Compound	Symmetry	Method	Result
YNi3AlB	P6/mmm	r²SCAN	unscreened plasma energy of free electrons 4.41 eV; least unscreened plasma energy over polarisations 4.29 eV; lowest plasmon 15.71 eV; plasmonic quality −ε1/ε2 at 633 nm 0.14; sunlight absorbed by an opaque piece 46 %; daylight through a 10 nm film 38 %
V3O4F2	P-1	r2SCAN+U	states at the Fermi level 0.031 per eV per atom
Y2Zn3Al	Cm	r²SCAN	plasma frequency 3.42 eV; rms Fermi velocity 4.39 ×10⁵ m/s; resistivity times mean free path 19.7 ×10⁻¹⁶ Ω m²; lowest plasma frequency 3.16 eV; highest plasma frequency 3.74 eV; resistivity times mean free path along best axis 17.0 ×10⁻¹⁶ Ω m²
LaCrO4	I41/amd	r2SCAN+SOC	orbital moments (spins along c, Cr) -0.029 μB; orbital moments (spins along a, Cr) -0.007 μB
Ti6GaC3	P21/m	r²SCAN	bulk modulus 154 GPa
C7H8N2O4	P-1	r2SCAN+rVV10	elastic constant (C24) -2.6 GPa; elastic constant (C25) -1.9 GPa; elastic constant (C26) -0.1 GPa; elastic constant (C34) -10.6 GPa; elastic constant (C35) -8.7 GPa; elastic constant (C36) 4.0 GPa
K3NpSb2Te6	C2/m	r2SCAN+rVV10	band centre from the valence band top (filled shells, Sb 5s) -8.49 eV; electrons per atom (filled shells, Sb 5p) 2.6; electrons per atom (filled shells, Te 5s) 1.8; band centre from the valence band top (filled shells, Te 5s) -10.53 eV; electrons per atom (filled shells, Te 5p) 4.7; band centre from the valence band top (filled shells, Te 5p) -1.94 eV
CoFeAlO4	P41	r2SCAN+U	mean Bader charge (Co) 1.39 e; mean Bader charge (Fe) 1.84 e; mean Bader charge (Al) 2.59 e; mean Bader charge (O) -1.45 e
Sc3AlC3	Pmma	r²SCAN	plasma frequency 3.47 eV; rms Fermi velocity 5.14 ×10⁵ m/s; resistivity times mean free path 21.9 ×10⁻¹⁶ Ω m²; lowest plasma frequency 2.50 eV; highest plasma frequency 4.00 eV; resistivity times mean free path along best axis 17.5 ×10⁻¹⁶ Ω m²
KFe2Br8	C2/m	r2SCAN+U+rVV10	formation energy -0.74 eV per atom
Cs3InBi2	Ibam	r2SCAN+rVV10 shifted to the HSE06 gap	refractive index at 589 nm (along a) 3.25; refractive index at 589 nm (along b) 2.75; refractive index at 589 nm (along c) 2.85
LaCrGeO5	Pbam	r2SCAN+U	elastic constant (C11) 245 GPa; elastic constant (C12) 116 GPa; elastic constant (C13) 140 GPa; elastic constant (C22) 354 GPa; elastic constant (C23) 116 GPa; elastic constant (C33) 295 GPa